Computed values

HSE06-D3(BJ)//r2SCAN+rVV10 with a CCSD(T) cluster correction predicts that the ligand transfer O* + CCl4 → O-CCl3* + Cl*, which hands Cl to a top Si atom (originally bonded to 4 O) on amorphous SiO2 with 1.4 free OH groups per square nanometre (lateral cell area of 1.45 nm²) (remark: not checked against measurements; one patch of a glass that a learned potential made; the site is in a strained three-membered ring; the surface is metastable, as it has a lower form) has a reactant adsorption energy before reaction (negative means binding) of -0.61 eV and a reaction energy relative to the separated reactants of -1.64 eV.

harmonic transition-state theory on r2SCAN+rVV10//rev-vdW-DF2 gives the conversion of adsorbed CH3C(O)2CHC(CH3)O and adsorbed oxygen into adsorbed CH3C(O)2CHC(CH2)O and adsorbed OH on Mo(110) (remark: the same calculation in rev-vdW-DF2 missed its lab check on barriers; the barrier may be too low, as DFT didn't follow the whole path) a log10 of the forward rate constant in site⁻¹ s⁻¹ at 200 °C and unit coverages of -0.3, a log10 of the forward rate constant in site⁻¹ s⁻¹ at 300 °C and unit coverages of 2.0, a log10 of the forward rate constant in site⁻¹ s⁻¹ at 400 °C and unit coverages of 3.6 and a log10 of the site-normalized backward rate constant in s⁻¹ at unit coverages, 300 °C of 7.3.

PBE0-D3(BJ) predicts that the gas-phase reaction MnCl(CO)5 → Mn(CO)5 + Cl has a bond dissociation enthalpy at 298 K of 298.1 kJ/mol and a ΔS_rxn at 298 K and 1 bar of 138 J/(mol K).

DFT (r2SCAN) gives a freestanding 0.61-nm-thick (100)-oriented thin film of Al3Sc (scandium trialuminide) (Pm-3m) (3-atomic-layer slab, Al termination on both surfaces, ordered N overlayer adsorbed on the upper one at a coverage of 6 atoms/nm²) a separation of atomic planes 1 and 2 from the top after relaxation of 2.119 angstrom and a separation of atomic planes 2 and 3 from the top after relaxation of 2.155 angstrom.

r2SCAN+rVV10//rev-vdW-DF2 predicts that atomic Cl adlayer on Pt(111) (simulation cell of 1.29 nm² in the surface plane) has an integral formation energy per adsorbate at 0.8 nm⁻², referred to gaseous Cl2 of -1.83 eV, an integral formation energy per adsorbate at 3.1 nm⁻², referred to gaseous Cl2 of -1.68 eV, an integral formation energy per adsorbate at 4.7 nm⁻², referred to gaseous Cl2 of -1.61 eV, an integral formation energy per adsorbate at 6.2 nm⁻², referred to gaseous Cl2 of -1.57 eV, an integral formation energy per adsorbate at 7.8 nm⁻², referred to gaseous Cl2 of -1.48 eV and an integral formation energy per adsorbate at 9.3 nm⁻², referred to gaseous Cl2 of -1.35 eV.

HSE06 (relaxed in HSE06) gives an O2_i molecule in a-In-Ga-Zn-O at an In:Ga:Zn atomic ratio of 2:1:3 (at a site beside a void where it rests at charge 0 as a triplet O2 molecule, with O bonded to Zn at 2.32 Å, and O bonded to Zn at 2.35 Å) (remark: a learned potential made the glass; not checked against measurements, and a related check on crystals missed; one site in one model; includes a lasting rearrangement of the glass) an E_CBM - E(2-/0) of 0.92 eV and an E_CBM - E(-/0) of 0.92 eV.

PBEsol ΔSCF on r2SCAN+rVV10 geometries predicts that a Si atom (in C6H19N2Si, which has no bond to the surface; bonded to 2 N and 2 C) of reacted SiMe2(NMe2)2 (turned into C6H19N2Si (with H from the slab, with no bond to the surface)) on Ru(0001), with a full layer of H in fcc hollows (coverage 0.99 per nm²) (remark: not checked against measurements; other products may be lower; the hole is probably overscreened in this small cell; a charge-transfer final state, so the main line may lie higher) has a core-level Si 2p3/2 binding-energy shift (relative to Si bonded to 2 N and 2 C in gaseous SiMe2(NMe2)2, after adding the adsorbate-free surface's work function) of 1.94 eV.

transition-state theory on r2SCAN+rVV10 gives bis(ethylcyclopentadienyl)ruthenium adsorbed on a full inhibitor layer of acetic acid (bound by AcOH → C2H3O2* + ½ H2; 5.6 per nm²) on clean TiN(100) (lateral cell area: 1.78 nm²) (remark: not checked against measurements; with estimated vibrations) a lg(k_des/s⁻¹), molecular desorption, T = 150 °C of 12.2.

B2GP-PLYP-D3(BJ)//ωB97X-D3(BJ) predicts that the reaction MoCl3Br2(g) → MoCl2Br2(g) + Cl(g) (remark: not checked against measurements) has a bond cleavage energy at 0 K of 2.04 eV.

r2SCAN+rVV10 gives the etch step *ReCl3 + *Cl → ReCl4(g) (the Re is an adatom, and takes Cl from the terrace) on Re(0001) whose terrace holds 1.0 Cl atoms per nm² (lateral cell area of 1.05 nm²) (remark: the open-shell product is less sure) a ZPE correction to ΔE_r to the separated products of -0.03 eV.

r2SCAN+rVV10 gives bis(ethylcyclopentadienyl)ruthenium adsorbed on a full inhibitor layer of bis(dimethylamino)dimethylsilane (bound by SiMe2(NMe2)2 + 2 H* → SiC4H13N* + C2H7N; 2.0 per nm²), less one molecule per cell, on amorphous WO3 with 4.1 OH/nm² (model of the native oxide on W) (lateral cell area: 1.46 nm²) (remark: not checked against measurements; one patch of a glass that a learned potential made) a molecular ΔE_ads (negative for binding) of -1.09 eV.

hybrid DFT (HSE06) predicts that an O vacancy with added N near the interface of orthorhombic Hf0.5Zr0.5O2(100) on amorphous SiO2 (depth into orthorhombic Hf0.5Zr0.5O2 from interface 1: 0.3 Å) (remark: one site in one model; the passivant doesn't stay bonded at the defect; this method missed its lab check) has an isotropic 14N hyperfine splitting constant of the atom bearing the most spin density, in the +4 charge state of 10.8 MHz.

DFT (r2SCAN) gives F in an interstitial position in RuSi (ruthenium monosilicide) (Pm-3m) (lowest-energy site, F coordinated by 1 Si, host Si pushed off lattice sites) (remark: rough, from a coarse k-mesh) a relaxation volume ΔV_rel of 16.6 Å^3.

RPBE//r2SCAN+rVV10 predicts that the reaction SiH2Cl2(g) → SiH2Cl* + Cl* (dissociative adsorption) at the two atoms of one dimer (bare Si and bare Si) on Si(001) 2×1 surface, H-terminated away from the reaction site, with one Sn atom in the nearest top-layer site of the same kind not bonded to the reaction site (2.36 nm² slab cell) (remark: r2SCAN+rVV10 missed its lab check on barriers) has an E_a (relative to the adsorbed state) of 0.09 eV, an E_TS relative to separated reactants of 0.21 eV, an activation energy for the back reaction of 1.86 eV and an energetic span of the reaction path (largest rise from any state to a later one) of 0.21 eV.

DFT (r2SCAN) gives the Al3Sc(111)/Ti(0001) coincidence interface containing interstitial boron (1 solute per 0.87 nm², 1:4 surface unit cell match, twist angle 0°, Ti strain -1.6% and -1.6%) (remark: this method missed its lab check; an idealized interface, with no sites tried inside the Ti; a lower, rearranged form isn't counted; the conductor would break within itself first) a change in ideal work of separation per segregant atom, Rice-Wang thermodynamic model, segregant on the Al3Sc fracture surface (negative if embrittling) of 0.22 eV and a change in ideal work of separation per unit area on solute segregation, solute remaining on the Al3Sc surface of 0.04 J/m^2.

HISS predicts that a Si dangling bond (backed by three Si) with added F near the interface of HfO2 on Si(001) (0.6 Å into the Si from interface 1, the upper (001) face of Si against HfO2) (remark: one site in one model; the site was built around H, so may be tight; a lower structure may be missing; not checked against measurements) has a detachment energy of fluorine as a free atom, with the charge state staying at 0 of 5.44 eV, a dissociation energy to release a free F atom with the Fermi level at midgap of Si (positive if bound) of 5.44 eV and a binding energy E_b with respect to a free F atom (E_F at the Si CBM, E_b > 0 if bound) of 5.22 eV.